Q: What does r2SCAN with spin–orbit coupling give for electron carriers in Ag2HfB2O6 (C2/m, no. 12)?
A: The thermopower at 900 K for a doping level of 1e+18 cm⁻³ is -530 μV/K, the thermopower at 900 K for a doping level of 1e+19 cm⁻³ is -334 μV/K and the thermopower at 900 K for a doping level of 1e+20 cm⁻³ is -153 μV/K.

Q: What does HSE06 with spin–orbit coupling give for electrons in La2Ti2O7 (C2/m)?
A: The thermopower at 900 K for a doping level of 1e+18 cm⁻³ is -808 μV/K, the thermopower at 900 K for a doping level of 1e+19 cm⁻³ is -609 μV/K, the thermopower at 900 K for a doping level of 1e+20 cm⁻³ is -411 μV/K and the thermopower at 900 K for a doping level of 1e+21 cm⁻³ is -215 μV/K.

Q: What does HSE06 with spin–orbit coupling give for electron carriers in IrSbTe (P213, no. 198)?
A: The thermopower at 900 K for a doping level of 1e+18 cm⁻³ is -628 μV/K, the thermopower at 900 K for a doping level of 1e+19 cm⁻³ is -453 μV/K, the thermopower at 900 K for a doping level of 1e+20 cm⁻³ is -266 μV/K and the thermopower at 900 K for a doping level of 1e+21 cm⁻³ is -141 μV/K.

Task: estimate the r2SCAN with spin–orbit coupling result for electrons in 2H-MoSe2 (P63/mmc) (remark: The undoped crystal's own electrons and holes change the coefficient by 10 μV/K or more up to 10¹⁸ per cm³ at 900 K, and the second set's often at heavier doping and lower temperature too. Those values hang on the gap, and on giving electrons and holes the same relaxation time. r2SCAN usually makes a gap too narrow. HSE06 gives these bands a gap of 1.37 eV).
Answer: thermopower at 900 K for a doping level of 1e+18 cm⁻³ -576 μV/K, thermopower at 900 K for a doping level of 1e+19 cm⁻³ -554 μV/K, thermopower at 900 K for a doping level of 1e+20 cm⁻³ -360 μV/K and thermopower at 900 K for a doping level of 1e+21 cm⁻³ -176 μV/K

Task: estimate the HSE06 with spin–orbit coupling result for p-type transport in BiRbS2 (R-3m, no. 166).
Answer: thermopower at 900 K for a doping level of 1e+18 cm⁻³ 837 μV/K, thermopower at 900 K for a doping level of 1e+19 cm⁻³ 645 μV/K, thermopower at 900 K for a doping level of 1e+20 cm⁻³ 447 μV/K and thermopower at 900 K for a doping level of 1e+21 cm⁻³ 246 μV/K

Task: estimate the r2SCAN with spin–orbit coupling result for p-type transport in Ca3SiO4Br2 (P-1, no. 2).
Answer: thermopower at 900 K for a doping level of 1e+18 cm⁻³ 786 μV/K, thermopower at 900 K for a doping level of 1e+19 cm⁻³ 588 μV/K, thermopower at 900 K for a doping level of 1e+20 cm⁻³ 390 μV/K and thermopower at 900 K for a doping level of 1e+21 cm⁻³ 196 μV/K

Task: estimate the HSE06 with spin–orbit coupling result for holes in CsB3O5 (P212121) (remark: The holes are so heavy that they may hop rather than move in bands, which the calculation assumes).
Answer: thermopower at 900 K for a doping level of 1e+18 cm⁻³ 845 μV/K, thermopower at 900 K for a doping level of 1e+19 cm⁻³ 647 μV/K, thermopower at 900 K for a doping level of 1e+20 cm⁻³ 448 μV/K and thermopower at 900 K for a doping level of 1e+21 cm⁻³ 249 μV/K

Q: What does r2SCAN with spin–orbit coupling give for p-type transport in CuAsS2 (Pnma, no. 62) (remark: The undoped crystal's own electrons and holes change the coefficient by 10 μV/K or more up to 10¹⁹ per cm³ at 600 K and up to 10²⁰ at 900 K, and the second set's often at heavier doping and lower temperature too. Those values, of which some even have their sign reversed, hang on the gap, and on giving electrons and holes the same relaxation time. r2SCAN usually makes a gap too narrow. HSE06 gives these bands a gap of 1.15 eV)?
A: The thermopower at 900 K for a doping level of 1e+18 cm⁻³ is -206 μV/K, the thermopower at 900 K for a doping level of 1e+19 cm⁻³ is -131 μV/K, the thermopower at 900 K for a doping level of 1e+20 cm⁻³ is 259 μV/K and the thermopower at 900 K for a doping level of 1e+21 cm⁻³ is 178 μV/K.

Q: What does HSE06 with spin–orbit coupling give for p-type transport in VSr2N3 (C2/c, no. 15)?
A: The thermopower at 900 K for a doping level of 1e+18 cm⁻³ is 737 μV/K, the thermopower at 900 K for a doping level of 1e+19 cm⁻³ is 539 μV/K, the thermopower at 900 K for a doping level of 1e+20 cm⁻³ is 342 μV/K and the thermopower at 900 K for a doping level of 1e+21 cm⁻³ is 153 μV/K.

Task: estimate the HSE06 with spin–orbit coupling result for p-type transport in AlSO4F (C2/c, no. 15).
Answer: thermopower at 900 K for a doping level of 1e+18 cm⁻³ 822 μV/K, thermopower at 900 K for a doping level of 1e+19 cm⁻³ 624 μV/K, thermopower at 900 K for a doping level of 1e+20 cm⁻³ 426 μV/K and thermopower at 900 K for a doping level of 1e+21 cm⁻³ 230 μV/K

Task: estimate the HSE06 with spin–orbit coupling result for electron carriers in Ca6Se5S (C2/m, no. 12).
Answer: thermopower at 900 K for a doping level of 1e+18 cm⁻³ -631 μV/K, thermopower at 900 K for a doping level of 1e+19 cm⁻³ -433 μV/K, thermopower at 900 K for a doping level of 1e+20 cm⁻³ -240 μV/K and thermopower at 900 K for a doping level of 1e+21 cm⁻³ -80 μV/K

Task: estimate the r2SCAN with spin–orbit coupling result for electron carriers in GeF2 (P212121, no. 19).
Answer: thermopower at 900 K for a doping level of 1e+18 cm⁻³ -730 μV/K, thermopower at 900 K for a doping level of 1e+19 cm⁻³ -532 μV/K, thermopower at 900 K for a doping level of 1e+20 cm⁻³ -337 μV/K and thermopower at 900 K for a doping level of 1e+21 cm⁻³ -164 μV/K

Q: What does r2SCAN with spin–orbit coupling give for electron carriers in YCd4O10B3 (Cm, no. 8)?
A: The thermopower at 900 K for a doping level of 1e+18 cm⁻³ is -520 μV/K, the thermopower at 900 K for a doping level of 1e+19 cm⁻³ is -324 μV/K and the thermopower at 900 K for a doping level of 1e+20 cm⁻³ is -145 μV/K.

Task: estimate the HSE06 with spin–orbit coupling result for p-type transport in VBiSrO5 (P-1, no. 2).
Answer: thermopower at 900 K for a doping level of 1e+18 cm⁻³ 745 μV/K, thermopower at 900 K for a doping level of 1e+19 cm⁻³ 547 μV/K, thermopower at 900 K for a doping level of 1e+20 cm⁻³ 349 μV/K and thermopower at 900 K for a doping level of 1e+21 cm⁻³ 152 μV/K

Q: What does r2SCAN with spin–orbit coupling give for p-type transport in AuKSe (Cmcm, no. 63)?
A: The thermopower at 900 K for a doping level of 1e+18 cm⁻³ is 718 μV/K, the thermopower at 900 K for a doping level of 1e+19 cm⁻³ is 520 μV/K, the thermopower at 900 K for a doping level of 1e+20 cm⁻³ is 328 μV/K and the thermopower at 900 K for a doping level of 1e+21 cm⁻³ is 160 μV/K.

Q: What does r2SCAN with spin–orbit coupling give for electron carriers in tetragonal KN3 (I4/mcm, no. 140)?
A: The thermopower at 900 K for a doping level of 1e+18 cm⁻³ is -719 μV/K, the thermopower at 900 K for a doping level of 1e+19 cm⁻³ is -521 μV/K, the thermopower at 900 K for a doping level of 1e+20 cm⁻³ is -328 μV/K and the thermopower at 900 K for a doping level of 1e+21 cm⁻³ is -162 μV/K.

Q: What does r2SCAN with spin–orbit coupling give for p-type transport in OsTe2 (Pnnm, no. 58) (remark: The undoped crystal's own electrons and holes change the coefficient by 10 μV/K or more up to 10¹⁹ per cm³ at 900 K, and the second set's often at heavier doping and lower temperature too. Those values hang on the gap, and on giving electrons and holes the same relaxation time. r2SCAN usually makes a gap too narrow. HSE06 gives these bands a gap of 1.07 eV)?
A: The thermopower at 900 K for a doping level of 1e+18 cm⁻³ is 92 μV/K, the thermopower at 900 K for a doping level of 1e+19 cm⁻³ is 467 μV/K, the thermopower at 900 K for a doping level of 1e+20 cm⁻³ is 316 μV/K and the thermopower at 900 K for a doping level of 1e+21 cm⁻³ is 166 μV/K.

Q: What does r2SCAN with spin–orbit coupling give for p-type transport in Cu2GeSe3 (Cc, no. 9) (remark: The undoped crystal's own electrons and holes change the coefficient by 10 μV/K or more up to 10¹⁹ per cm³ at 300 K, up to 10²⁰ at 600 K and up to 10²⁰ at 900 K, and the second set's often at heavier doping and lower temperature too. Those values, of which some even have their sign reversed, hang on the gap, and on giving electrons and holes the same relaxation time. r2SCAN usually makes a gap too narrow. HSE06 gives these bands a gap of 0.42 eV)?
A: The thermopower at 900 K for a doping level of 1e+18 cm⁻³ is -24 μV/K, the thermopower at 900 K for a doping level of 1e+19 cm⁻³ is -10 μV/K, the thermopower at 900 K for a doping level of 1e+20 cm⁻³ is 110 μV/K and the thermopower at 900 K for a doping level of 1e+21 cm⁻³ is 131 μV/K.

Q: What does HSE06 with spin–orbit coupling give for p-type transport in MgBaGe (P4/nmm, no. 129)?
A: The thermopower at 900 K for a doping level of 1e+18 cm⁻³ is 32 μV/K, the thermopower at 900 K for a doping level of 1e+19 cm⁻³ is 33 μV/K, the thermopower at 900 K for a doping level of 1e+20 cm⁻³ is 42 μV/K and the thermopower at 900 K for a doping level of 1e+21 cm⁻³ is 46 μV/K.

Task: estimate the r2SCAN with spin–orbit coupling result for electron carriers in CaBaTe4 (P4/nbm, no. 125) (remark: The undoped crystal's own electrons and holes change the coefficient by 10 μV/K or more up to 10¹⁹ per cm³ at 600 K and up to 10²⁰ at 900 K, and the second set's often at heavier doping and lower temperature too. Those values hang on the gap, and on giving electrons and holes the same relaxation time. r2SCAN usually makes a gap too narrow. HSE06 gives these bands a gap of 0.80 eV).
Answer: thermopower at 900 K for a doping level of 1e+18 cm⁻³ -43 μV/K, thermopower at 900 K for a doping level of 1e+19 cm⁻³ -208 μV/K, thermopower at 900 K for a doping level of 1e+20 cm⁻³ -370 μV/K and thermopower at 900 K for a doping level of 1e+21 cm⁻³ -192 μV/K

Task: estimate the HSE06 with spin–orbit coupling result for electrons in SrCa3Ge2 (Pmc21).
Answer: thermopower at 900 K for a doping level of 1e+18 cm⁻³ -458 μV/K, thermopower at 900 K for a doping level of 1e+19 cm⁻³ -363 μV/K, thermopower at 900 K for a doping level of 1e+20 cm⁻³ -203 μV/K and thermopower at 900 K for a doping level of 1e+21 cm⁻³ -106 μV/K

Task: estimate the r2SCAN with spin–orbit coupling result for electron carriers in Ga2CaAs2 (R-3m, no. 166) (remark: The undoped crystal's own electrons and holes change the coefficient by 10 μV/K or more up to 10¹⁸ per cm³ at 300 K, up to 10¹⁹ at 600 K and up to 10¹⁹ at 900 K, and the second set's often at heavier doping and lower temperature too. Those values hang on the gap, and on giving electrons and holes the same relaxation time. r2SCAN usually makes a gap too narrow. HSE06 gives these bands a gap of 0.38 eV).
Answer: thermopower at 900 K for a doping level of 1e+18 cm⁻³ -19 μV/K, thermopower at 900 K for a doping level of 1e+19 cm⁻³ -138 μV/K, thermopower at 900 K for a doping level of 1e+20 cm⁻³ -225 μV/K and thermopower at 900 K for a doping level of 1e+21 cm⁻³ -110 μV/K

Task: estimate the r2SCAN with spin–orbit coupling result for electron carriers in GaZn3YBaO7 (P63mc, no. 186).
Answer: thermopower at 900 K for a doping level of 1e+18 cm⁻³ -498 μV/K, thermopower at 900 K for a doping level of 1e+19 cm⁻³ -302 μV/K and thermopower at 900 K for a doping level of 1e+20 cm⁻³ -130 μV/K

Task: estimate the r2SCAN with spin–orbit coupling result for electrons in Ta2NiRuSn2 (I-42d) (remark: The undoped crystal's own electrons and holes change the coefficient by 10 μV/K or more up to 10¹⁹ per cm³ at 600 K and up to 10¹⁹ at 900 K, and the second set's often at heavier doping and lower temperature too. Those values hang on the gap, and on giving electrons and holes the same relaxation time. HSE06 gives these bands a gap of 0.64 eV).
Answer: thermopower at 900 K for a doping level of 1e+18 cm⁻³ -101 μV/K, thermopower at 900 K for a doping level of 1e+19 cm⁻³ -218 μV/K, thermopower at 900 K for a doping level of 1e+20 cm⁻³ -265 μV/K and thermopower at 900 K for a doping level of 1e+21 cm⁻³ -107 μV/K